According to HSE06, a (101)-oriented slab of Mg3AuAg2 (≈9-Å-thick layer, film plane {310} in the underlying cubic frame, outermost Ag exchanged for Li) has a calculated band gap of 0.00 eV.
According to HSE06, RhSbO4 [P21/c] has a volume of 11.0 Å³ per atom.
According to WC, the (110) facet of MnRhSb [F-43m] (6.4 Å thin film) has a magnetic moment of 1.38 μB per atom.
According to HSE06, a neutral vacant bromine site (next to 3 Ge) in a sheet of PbGe2Br6 (27 atoms/cell) has a calculated widest gap near the Fermi level of 1.714 eV and a largest spin moment on one atom of 0.195 μB.
At the LDA level, the (0001) facet of C40 NbSi2 [P6222] (8.8 Å thin film) (remark: doubtful: it includes the strain energy of another functional's geometry) shows a surface energy of 2.59 J/m².
At the HSE12 level, the (010) facet of Zr3Ru2Si4 [C2/m] (8.0 Å thin film) shows a calculated band gap of 0.00 eV.
According to PBEsol, a neutral vacant aluminum site in Pd5Al3 [P63/mcm] (32 atoms/cell) has a density of states within about 0.4 eV of the Fermi level of 0.389 states/eV per atom.
At the PBEsol level, an indium substitutional on arsenic in CdAs2 [I4122] (1 in every 16 substituted) shows a substitution energy of 1.49 eV.
At the r²SCAN+rVV10 level, a cadmium substitutional on scandium (site 2 of 2) in Sc2PbHfO6 [R3] (1 in every 8 substituted) shows a substitution energy of 7.64 eV.
At the r²SCAN+SOC level, neutral interstitial hydrogen in Cu3BiO4 [Pm-3n] (32 atoms/cell) shows a density of states within about 0.4 eV of the Fermi level of 0.380 states/eV per atom.
At the r2SCAN level, a chromium substitutional on germanium in α-GeTe (12.5% Cr doping) shows a net spin moment of the cell of 4 μB and a largest spin moment on one atom of 3.978 μB.
According to rVV10, Zr5P2Se4 [C2/m] has a density of states within about 0.4 eV of the Fermi level of 0.376 states/eV per atom.
According to DD-RSH-CAM, Sr4NiO6 [R-3c] has a calculated widest gap near the Fermi level of 4.196 eV and a calculated gap between filled and empty levels of 4.196 eV.
At the LDA level, Ca4IrRh2PtSi4 [Pm] shows a calculated band gap of 0.00 eV.
According to r2SCAN, Ca substituting for K in beta-KP2SbSe6 [P21] (1 in 4) has a substitution energy of -0.37 eV.
At the PBEsol+DMFT level, a platinum substitutional on palladium in CaPd2NiGa4 [R-3m] (1 in every 8 substituted) shows a largest lasting moment of a d shell in the paramagnet of 0.056 μB and a largest instantaneous moment of a d shell of 0.960 μB.
According to HSE06, Nd substituting for La in LaCuO3 [Ama2] (1 in 6) (remark: doubtful) has a calculated widest gap near the Fermi level of 1.892 eV.
According to HSE06, a neutral vacant nitrogen site (site 3 of 4) in ordered In0.75Al0.25N [Pmn21] (relative to the pure elements, supercell of 32 atoms) (remark: doubtful: it includes the strain energy of another functional's geometry) has a formation energy of 1.86 eV.
According to HSE12s, the (110) facet of Hf3Zr2CN4 [I4/mmm] (6.8 Å thin film) (remark: doubtful) has a density of states within about 0.2 eV of the Fermi level of 0.199 states/eV per atom.
According to HSE12, the (10-10) facet of CoSnF6 [R-3] (6.0 Å thin film) has a magnetic moment of 0.38 μB per atom.
According to HSE06, vanadium on a lattice site in Pd (1 in every 27 substituted) has a density of states within about 0.4 eV of the Fermi level of 1.121 states/eV per atom.
At the HSE06 level, a neutral Al-on-Mg antisite in MgGa2Al2 [I4/mmm] (45-atom cell) (remark: doubtful) shows a density of states within about 0.4 eV of the Fermi level of 0.244 states/eV per atom.
According to LDA (VWN), Nb substituting for Cr in V7Cr [I4/mmm] (1 in 4) has a density of states within about 0.4 eV of the Fermi level of 1.553 states/eV per atom.
At the TPSSh level, an antimony substitutional on bismuth in rhombohedral perovskite BiAlO3 (12.5% Sb doping) shows a calculated widest gap near the Fermi level of 3.554 eV and a calculated gap between filled and empty levels of 3.554 eV.